## W2IrPt [I4/mmm]
MACE-MPA-0 (machine-learned potential) results
shear modulus (Hill average): 189.1 GPa
Young's modulus (Hill average): 479.4 GPa
elastic constant C11: 528.2 GPa
elastic constant C12: 297.0 GPa
elastic constant C13: 202.8 GPa
elastic constant C33: 631.6 GPa

## TaNi2Ga [Fm-3m]
PET-OMAD-S (machine-learned potential) results
shear modulus (Hill average): 32.59 GPa
Young's modulus (Hill average): 92.66 GPa
elastic constant C11: 209.3 GPa
elastic constant C12: 191.7 GPa
elastic constant C44: 71.84 GPa
Poisson's ratio (Hill average): 0.422

## Al4P2AsSb [R3m]
PBEsol results
shear modulus (Hill average): 38.33 GPa
Young's modulus (Hill average): 97.65 GPa
elastic constant C11: 129.7 GPa
elastic constant C12: 45.32 GPa
elastic constant C13: 38.71 GPa

## ordered Cs0.5Rb0.5CdAs [No. 99]
PET-MAD-S 1.6 (machine-learned potential) results
shear modulus (Hill average): 13.38 GPa
Young's modulus (Hill average): 33.07 GPa
elastic constant C11: 50.94 GPa
elastic constant C12: 8.40 GPa
elastic constant C13: 12.63 GPa
elastic constant C33: 25.75 GPa

## ordered Sc0.6Ga0.2Al0.2N [No. 107]
PBEsol results
shear modulus (Hill average): 156.6 GPa
Young's modulus (Hill average): 377.9 GPa
elastic constant C11: 445.1 GPa
elastic constant C12: 67.33 GPa
elastic constant C13: 132.2 GPa

## LaYIrPd [No. 216]
PET-OMat-S (machine-learned potential) results
shear modulus (Hill average): 24.28 GPa
Young's modulus (Hill average): 67.05 GPa
elastic constant C11: 133.0 GPa
elastic constant C12: 73.80 GPa
elastic constant C44: 21.27 GPa
Poisson's ratio (Hill average): 0.381

## Ni4MnGe3 [Im-3m]
PET-OMat-S (machine-learned potential) results
remark: not the ground state
shear modulus (Hill average): 31.81 GPa
Young's modulus (Hill average): 88.78 GPa
elastic constant C11: 160.1 GPa
elastic constant C12: 132.4 GPa
elastic constant C44: 54.84 GPa
Poisson's ratio (Hill average): 0.396

## Rb2AgAlI6 [No. 225]
PBEsol+D3(BJ) results
shear modulus (Hill average): 12.29 GPa
Young's modulus (Hill average): 32.11 GPa
elastic constant C11: 50.45 GPa
elastic constant C12: 16.13 GPa
elastic constant C44: 9.81 GPa
Poisson's ratio (Hill average): 0.306

## Li3AlGa2O6 [No. 162]
MACE-MPA-0 (machine-learned potential) results
shear modulus (Hill average): 55.93 GPa
Young's modulus (Hill average): 146.0 GPa
Poisson's ratio (Hill average): 0.305

## NiPd5 [No. 65]
PET-OMat-S (machine-learned potential) results
shear modulus (Hill average): 45.87 GPa
Young's modulus (Hill average): 125.5 GPa
Poisson's ratio (Hill average): 0.368
longitudinal speed of sound in a polycrystal: 4.440 km/s
transverse speed of sound in a polycrystal: 2.027 km/s
elastic Debye temperature: 278.0 K

## Zr2WGe2Si4 [No. 21]
PET-MAD-S 1.6 (machine-learned potential) results
shear modulus (Hill average): 107.7 GPa
Young's modulus (Hill average): 255.7 GPa
Poisson's ratio (Hill average): 0.187
longitudinal speed of sound in a polycrystal: 6.205 km/s
transverse speed of sound in a polycrystal: 3.851 km/s
elastic Debye temperature: 503.2 K

## CdAlSbSe [No. 160]
PET-OMat-S (machine-learned potential) results
shear modulus (Hill average): 20.98 GPa
Young's modulus (Hill average): 54.52 GPa
elastic constant C11: 76.48 GPa
elastic constant C12: 30.76 GPa
elastic constant C13: 26.76 GPa
elastic constant C33: 86.91 GPa

## CaAuO2 [No. 12]
MACE-MPA-0 (machine-learned potential) results
shear modulus (Hill average): 30.74 GPa
Young's modulus (Hill average): 81.30 GPa
Poisson's ratio (Hill average): 0.322
longitudinal speed of sound in a polycrystal: 3.906 km/s
transverse speed of sound in a polycrystal: 2.001 km/s
elastic Debye temperature: 273.4 K

## TaAu3Al2 [No. 123]
SevenNet-0 (machine-learned potential) results
shear modulus (Hill average): 6.90 GPa
Young's modulus (Hill average): 20.35 GPa
elastic constant C11: 137.6 GPa
elastic constant C12: 126.8 GPa
elastic constant C13: 126.9 GPa
elastic constant C33: 161.8 GPa

## RuNiAl2 [Cmmm]
MACE-MPA-0 (machine-learned potential) results
shear modulus (Hill average): 103.0 GPa
Young's modulus (Hill average): 260.6 GPa
Poisson's ratio (Hill average): 0.266
longitudinal speed of sound in a polycrystal: 6.843 km/s
transverse speed of sound in a polycrystal: 3.866 km/s
elastic Debye temperature: 546.2 K

## Ga4PAs2Sb [R3m]
GFN1-xTB (tight binding) results
shear modulus (Hill average): 23.58 GPa
Young's modulus (Hill average): 62.41 GPa
elastic constant C11: 91.04 GPa
elastic constant C12: 49.45 GPa
elastic constant C13: 33.89 GPa
elastic constant C33: 114.4 GPa